With PBEsol, we obtain for Zr4MoIr3 [I4/mmm] an elastic constant C33 of 329.9 GPa, an elastic constant C44 of 69.07 GPa, a Poisson's ratio (Hill average) of 0.332, a longitudinal speed of sound in a polycrystal of 4.977 km/s, a transverse speed of sound in a polycrystal of 2.495 km/s and an elastic Debye temperature of 321.4 K. With PBEsol, we obtain for rhombohedral CaBi2HfO6 [R3] an elastic constant C33 of 113.7 GPa, an elastic constant C44 of 39.47 GPa, a Poisson's ratio (Hill average) of 0.342, a longitudinal speed of sound in a polycrystal of 4.167 km/s, a transverse speed of sound in a polycrystal of 2.041 km/s and an elastic Debye temperature of 279.1 K. Calculations on tetragonal ordered Ba0.5Sr0.5O [P4/mmm] with PBEsol yield an elastic constant C33 of 154.9 GPa, an elastic constant C44 of 42.19 GPa, a Poisson's ratio (Hill average) of 0.270, a longitudinal speed of sound in a polycrystal of 5.069 km/s, a transverse speed of sound in a polycrystal of 2.846 km/s and an elastic Debye temperature of 354.1 K. Calculations on hexagonal Zr3Ti3Sn2Ge [P-62m] with PBEsol yield an elastic constant C33 of 160.3 GPa, an elastic constant C44 of 88.71 GPa, a Poisson's ratio (Hill average) of 0.272, a longitudinal speed of sound in a polycrystal of 5.592 km/s, a transverse speed of sound in a polycrystal of 3.130 km/s and an elastic Debye temperature of 386.0 K. With PBEsol, we obtain for tetragonal FeIr2Ga3 [P4/mmm] (with the lattice vectors of FeCo2Ga3) an elastic constant C33 of 599.8 GPa, an elastic constant C44 of 182.0 GPa, a Poisson's ratio (Hill average) of 0.320, a longitudinal speed of sound in a polycrystal of 6.329 km/s, a transverse speed of sound in a polycrystal of 3.256 km/s and an elastic Debye temperature of 481.3 K. Calculations on rhombohedral Li2SiSeO6 [R3] with PBE0+SOC yield an elastic constant C33 of 121.9 GPa, an elastic constant C44 of 17.41 GPa and a Poisson's ratio (Hill average) of 0.275. With PBEsol, we obtain for trigonal TlAlW2O8 [P-3m1] an elastic constant C33 of 36.21 GPa, an elastic constant C44 of 20.16 GPa, a median energy of the optical transitions of 7.465 eV, a Poisson's ratio (Hill average) of 0.244, a longitudinal speed of sound in a polycrystal of 3.582 km/s and a transverse speed of sound in a polycrystal of 2.085 km/s. Calculations on trigonal InS [P-3m1] with HSE06+D3 yield an elastic constant C33 of 19.95 GPa, an elastic constant C44 of 6.37 GPa and a Poisson's ratio (Hill average) of 0.260. With PBEsol, we obtain for Gd3HfO [P-4m2] an elastic constant C33 of 122.5 GPa, an elastic constant C44 of 54.63 GPa, a highest zone-centre vibration of the computed cell of 389.6 cm⁻¹, a largest spin moment on one atom of 6.943 μB, a Poisson's ratio (Hill average) of 0.273 and a longitudinal speed of sound in a polycrystal of 3.715 km/s. With r2SCAN, we obtain for tetragonal BaSr3Pd [I4mm] an elastic constant C33 of 20.35 GPa, an elastic constant C44 of 9.03 GPa, a Poisson's ratio (Hill average) of 0.229, a longitudinal speed of sound in a polycrystal of 2.799 km/s, a transverse speed of sound in a polycrystal of 1.659 km/s and an elastic Debye temperature of 150.6 K. Calculations on W4Mo3 [R-3m] with r2SCAN yield an elastic constant C33 of 477.0 GPa, an elastic constant C44 of 159.3 GPa, a Poisson's ratio (Hill average) of 0.289, a longitudinal speed of sound in a polycrystal of 5.679 km/s, a transverse speed of sound in a polycrystal of 3.091 km/s and an elastic Debye temperature of 409.2 K. Calculations on trigonal ZrHfSnS6 [P3m1] (with the lattice vectors of ZrHfSnSe6) with rev-vdW-DF2 yield an elastic constant C33 of 6.36 GPa, an elastic constant C44 of 4.88 GPa and a Poisson's ratio (Hill average) of 0.125. Calculations on rhombohedral HgCl2 [R-3m] with rev-vdW-DF2 yield an elastic constant C33 of 24.04 GPa, an elastic constant C44 of 5.17 GPa and a Poisson's ratio (Hill average) of 0.413. With PBEsol, we obtain for rhombohedral Rh2Cu3 [R-3m] an elastic constant C33 of 347.6 GPa, an elastic constant C44 of 76.35 GPa, a Poisson's ratio (Hill average) of 0.306, a longitudinal speed of sound in a polycrystal of 5.620 km/s, a transverse speed of sound in a polycrystal of 2.972 km/s and an elastic Debye temperature of 427.3 K. With PBEsol, we obtain for tetragonal Ti3MnFe2 [P4/mmm] an elastic constant C33 of 391.8 GPa, an elastic constant C44 of 68.77 GPa, a Poisson's ratio (Hill average) of 0.306, a longitudinal speed of sound in a polycrystal of 6.906 km/s, a transverse speed of sound in a polycrystal of 3.648 km/s and an elastic Debye temperature of 522.3 K. With r2SCAN, we obtain for tetragonal MnCoHfSi2 [I-4m2] an elastic constant C33 of 313.0 GPa, an elastic constant C44 of 99.37 GPa, a Poisson's ratio (Hill average) of 0.299, a longitudinal speed of sound in a polycrystal of 6.131 km/s, a transverse speed of sound in a polycrystal of 3.285 km/s and an elastic Debye temperature of 458.6 K. Calculations on trigonal ScInS2 [P-3m1] with r2SCAN yield an elastic constant C33 of 109.8 GPa, an elastic constant C44 of 12.31 GPa, a Poisson's ratio (Hill average) of 0.313, a longitudinal speed of sound in a polycrystal of 4.504 km/s, a transverse speed of sound in a polycrystal of 2.350 km/s and an elastic Debye temperature of 274.9 K. With PBEsol, we obtain for hexagonal Mo3GaC2 [P6_3/mmc] (with the lattice vectors of Cr3GaC2) an elastic constant C33 of 708.7 GPa, an elastic constant C44 of 307.6 GPa, a Poisson's ratio (Hill average) of 0.342, a longitudinal speed of sound in a polycrystal of 8.680 km/s, a transverse speed of sound in a polycrystal of 4.250 km/s and an elastic Debye temperature of 659.0 K. With r2SCAN+rVV10, we obtain for HfTaSe4 [P-3m1] an elastic constant C33 of 41.93 GPa, an elastic constant C44 of 13.70 GPa and a Poisson's ratio (Hill average) of 0.216. Calculations on rhombohedral NiMoCl6 [R-3] with PBEsol yield an elastic constant C33 of 94.46 GPa, an elastic constant C44 of 33.41 GPa, a largest spin moment on one atom of 1.150 μB, a Poisson's ratio (Hill average) of 0.200, a longitudinal speed of sound in a polycrystal of 4.492 km/s and a transverse speed of sound in a polycrystal of 2.750 km/s. Calculations on trigonal RbLiGeF6 [P312] with PBEsol yield an elastic constant C33 of 47.64 GPa, an elastic constant C44 of 15.20 GPa, a median energy of the optical transitions of 15.26 eV, a Poisson's ratio (Hill average) of 0.296, a longitudinal speed of sound in a polycrystal of 3.816 km/s and a transverse speed of sound in a polycrystal of 2.055 km/s. With r2SCAN, we obtain for trigonal SrMoTeO6 [P312] (with the lattice vectors of SrMnTeO6) an elastic constant C33 of 145.8 GPa, an elastic constant C44 of 50.17 GPa, a Poisson's ratio (Hill average) of 0.393, a longitudinal speed of sound in a polycrystal of 5.739 km/s, a transverse speed of sound in a polycrystal of 2.411 km/s and an elastic Debye temperature of 341.4 K. With HISS, we obtain for tetragonal Tl3MnCl5 [I4/mcm] an elastic constant C33 of 26.78 GPa, an elastic constant C44 of 10.26 GPa, a largest spin moment on one atom of 4.512 μB, a Poisson's ratio (Hill average) of 0.298, a longitudinal speed of sound in a polycrystal of 2.268 km/s and a transverse speed of sound in a polycrystal of 1.218 km/s. With PBEsol, we obtain for TaV6 [I4/mmm] (on the lattice of TaNb6) an elastic constant C33 of 100.1 GPa, an elastic constant C44 of 9.34 GPa, a Poisson's ratio (Hill average) of 0.379, a longitudinal speed of sound in a polycrystal of 3.515 km/s, a transverse speed of sound in a polycrystal of 1.554 km/s and an elastic Debye temperature of 201.0 K.